- V2SiO5 [I41/amd], -1.5% uniaxial strain along [001]: r2SCAN meta-GGA average transverse strain 0.383 %
- W₂RhCu [I4/mmm, no. 139]: MACE-MPA-0 (machine-learned potential) volume per atom 14.5 Å³/atom
- Y₂CuAl₃ [Cm, no. 8]: HSE06 hybrid DFT Θ_D (elastic) 427.2 K
- CuAl [P6/mmm, no. 191]: r2SCAN meta-GGA DOS near E_F (about ±0.2 eV) 0.265 states/eV per atom
- delafossite YCuO2 [R-3m], +3% shear strain between [11-20] and [1-100]: HSEsol computed band-gap energy 3.82 eV [measured: unstrained YCuO2 (phase not stated): optical gap = 3.5 eV]
- PbCd₄SeTe₄ [I4/mmm, no. 139], constrained to the PbSn₄SeTe₄ lattice: r2SCAN meta-GGA average nearest-neighbor distance ⟨d_NN⟩ 3.067 Å, ⟨d_NN⟩ (Cd site, 6-fold coordination) 3.162 Å
- Pb5Si3 [Cm], on the lattice of Sn5Si3: WC DOS near E_F (about ±0.2 eV) 0.128 states/eV per atom
- Ti₂NAs [P6₃/mmc, no. 194], constrained to the Ti₂NP lattice: MS2 DOS near E_F (about ±0.2 eV) 0.299 states/eV per atom
- Ti₂PdFeZn₂In₂ [P4̄m2, no. 115]: PET-OMat-S (machine-learned potential) compression modulus 114 GPa
- LiRuF₆ [P312, no. 149], -1.2% (0001) biaxial strain: DFT-LDA computed band-gap energy 0.78 eV
- V3Si2Ge4 [C2]: DFT-LDA DOS near E_F (about ±0.4 eV) 0.506 states/eV per atom
- SrCa₂Ga₃ [P4/mmm, no. 123]: r2SCAN meta-GGA volume per atom 25.9 Å³/atom
- ordered Mg₀.₂₅Hg₀.₇₅O [Cmcm, no. 63]: r2SCAN meta-GGA (remark: doubtful: it includes the strain energy of another functional's geometry) ΔH_f -0.89 eV/atom
- CuCd₂InSe₄ [Cm, no. 8]: DFT-LDA (remark: without LO-TO splitting) maximum zone-center phonon frequency (no LO-TO splitting) 212 cm⁻¹
- PdIn [P63/mmc]: r2SCAN meta-GGA (remark: without LO-TO splitting) maximum zone-center phonon frequency (no LO-TO splitting) 186 cm⁻¹
- CoPdSi4 [R-3m]: GGA-PBEsol elastic stiffness coefficient c33 242.0 GPa, elastic stiffness coefficient c44 50.20 GPa, Drude plasma energy ħω_p averaged over directions 4.971 eV, ω_p (basal plane) 5.216 eV, ω_p ∥ c 4.440 eV, ⟨ρλ⟩ (orientational average) 17.64 10⁻¹⁶ Ω m²
- HgF2 [Fm-3m]: r2SCAN meta-GGA Voigt-Reuss-Hill Poisson ratio ν_VRH 0.412, v_L (polycrystal) 3.805 km s⁻¹, transverse acoustic velocity v_T in polycrystalline form 1.474 km s⁻¹, Θ_D (elastic) 204.7 K
- TiCd₂Sn [P4/mmm, no. 123]: r2SCAN meta-GGA DOS near E_F (about ±0.2 eV) 0.426 states/eV per atom, Fermi-surface average of v_F 4.978 10⁵ m/s, Drude plasma energy ħω_p averaged over directions 4.285 eV, ω_p (basal plane) 4.437 eV, ω_p ∥ c 3.962 eV, ⟨ρλ⟩ (orientational average) 17.74 10⁻¹⁶ Ω m²
- CaNi₃B [P4mm, no. 99]: GGA-PBEsol volume per atom 12.2 Å³/atom
- Ta₂NiAl₃ [P6₃/mmc, no. 194]: GGA-PBEsol ΔH_f -0.47 eV/atom
- TaNbGe [Fmmm]: PBEsol+DMFT largest paramagnetic-state d-shell local moment at long times 0.094 μ_B, maximum equal-time d-shell moment 1.731 μ_B, ratio of the quasiparticle effective mass to the band mass 1.058
- niobium oxydiiodide [C2/m, no. 12]: r²SCAN+D3(BJ) ΔH_f -1.63 eV/atom
- Sc₂HfAu [P4/mmm, no. 123]: MACE-MPA-0 (machine-learned potential) elastic stiffness coefficient c44 49.78 GPa, Voigt-Reuss-Hill Poisson ratio ν_VRH 0.312, v_L (polycrystal) 3.772 km s⁻¹, transverse acoustic velocity v_T in polycrystalline form 1.970 km s⁻¹, Θ_D (elastic) 236.6 K
- ZnAl₃ [C2/m, no. 12]: r2SCAN meta-GGA total EPC strength λ 0.451, mean free path l_e of conduction electrons at 300 K 17.61 nm
- CsKMg₂Sb₂ [P4mm, no. 99]: vdW-DF2 hole conductivity effective mass (directional harmonic mean) 0.530 m_e
- TaCu₂Al [Fm3̄m, no. 225]: r2SCAN meta-GGA Fermi-surface average of v_F 4.067 10⁵ m/s, Drude plasma energy ħω_p averaged over directions 4.498 eV, ⟨ρλ⟩ (orientational average) 13.90 10⁻¹⁶ Ω m²
- Ag₂ZnSn [I4̄m2, no. 119]: HSE03 computed band-gap energy 0.00 eV
- Au₂Ag₂Al [I4/mmm, no. 139], constrained to the Pd₂Ag₂Al lattice: HSE06 hybrid DFT computed band-gap energy 0.00 eV
- CsClF₆ [R3̄, no. 148], -0.8% (0001) biaxial strain: r2SCAN meta-GGA (remark: without LO-TO splitting) maximum zone-center phonon frequency (no LO-TO splitting) 578 cm⁻¹
- CaAg₂Si₂ [I4/mmm, no. 139]: PBEsol+SOC DOS near E_F (about ±0.2 eV) 0.279 states/eV per atom
- CaZnIn [C2/m, no. 12]: GGA-PBEsol ΔH_f -0.40 eV/atom
- Pd4AuIn [C2/m], at 12 GPa: PET-MAD-S 1.6 (machine-learned potential) (remark: without LO-TO splitting) maximum zone-center phonon frequency (no LO-TO splitting) 227 cm⁻¹